DFT results

- zinc blende aluminum phosphide (space group F-43m), substitutional Co on the Al site (Co_Al): HSE (remark: this method missed its lab check on levels) ZPL of the conduction-band-to-defect transition (initial charge state 0) 1.76 eV, E_rel (e⁻ capture at q = 0) 0.18 eV, average phonon energy for electron capture in charge state 0 45 meV, lower-bound Huang-Rhys factor for capture of an electron by the defect with charge 0 4.0, configuration-coordinate crossing-point barrier for electron capture by the 0 charge state 3.46 eV, peak photon energy emitted if electron capture by the 0 charge state is radiative 1.58 eV